| formula | space group | system | method | remark | result |
|---|---|---|---|---|---|
| BaSrNi6 | R-3m, #166 | at 2 GPa | PBEsol | - | V/N 17.7 Å³/atom |
| SrPd2AsP3 | Imm2, #44 | -0.8% biaxial strain in the (010) plane | LDA | - | density of states N(E) averaged over approximately EF ± 0.2 eV 0.180 states/eV per atom; strain energy Es 1.461 meV atom⁻¹; avg. in-plane stress (+ = tension) -1.592 GPa |
| CaMg2CdTe3Se | P1, #1 | - | sX-LDA | doubtful: it includes the strain energy of another functional's geometry | total energy with respect to the Immm-ordered phase -6.262 meV atom⁻¹ |
| In4Al3NP6 | R3m, #160 | - | HSE06 | - | calculated VBM–CBM gap 0.30 eV |
| CdMgO2 | I-42d, #122 | - | r2SCAN | - | volumetric mass density 5.041 g/cm^3; nearest-neighbor distance averaged over all atoms 2.028 Å; lattice parameter a 4.866 Å; unit-cell edge length c 9.388 Å; ⟨dNN⟩ (Mg site, 4-fold coordination) 1.967 Å |
| Na2LaScTe4 | P2/m | - | mBEEF | doubtful | conduction-band effective mass 0.70 m_e |
| Mg4ZrAg5 | P4/mmm, #123 | +1% biaxial strain in the (110) plane | SevenNet-0 (machine-learned potential) | - | strain energy Es 0.910 meV atom⁻¹; avg. in-plane stress (+ = tension) 0.751 GPa |
| KSrHgSb | P-43m, #215 | - | r2SCAN | - | heat of formation -0.79 eV per atom |
| CaZn7O8 | P3m1, #156 | - | rigid-ion Morse (force field) | without LO-TO splitting | highest optical phonon frequency at Γ 686 cm^-1 |
| Cu7Ag | Fm-3m, #225 | - | PET-OMat-S (machine-learned potential) | - | V/N 12.6 Å³/atom |
| KSrP | P4/nmm, #129 | - | LAK | - | conduction-band effective mass 0.32 m_e |
| C15 PuNi2 | - | - | optPBE-vdW | - | net spin moment 1.71 μB/atom |